DFT results

cyclo[CH(CH2CH3)CH2CH2CH2CH2] adsorbed on Ni-terminated δ-Ni2Si(100) (axes b < a < c) was studied in rev-vdW-DF2, where its nearest-neighbour H_ads–Ni_surf distance equals 1.77 Å, its d_max(C-C) within the adsorbate equals 1.55 Å and its intramolecular C–H bond length of the adsorbed species equals 1.14 Å.
atomic H adsorbed on Ni(111) was studied in rev-vdW-DF2, where its nearest-neighbour H_ads–Ni_surf distance equals 1.70 Å.
Within RPBE, atomic H adsorbed on bare NiAl(110) (coverage 1.08 per nm²) is found to have a shortest interfacial H-Ni bond, adsorbate H to substrate Ni of 1.71 Å.
H2 adsorbed on the clean NiSi(010) surface, indexed in the Pnma setting with b shortest (coverage 0.89 per nm², intact) was studied in rev-vdW-DF2 (remark: may include a relaxation of the slab itself; the thin slab distorts; the surface is metastable, as it has a lower form), where its shortest interfacial H-Ni bond, adsorbate H to substrate Ni equals 1.72 Å.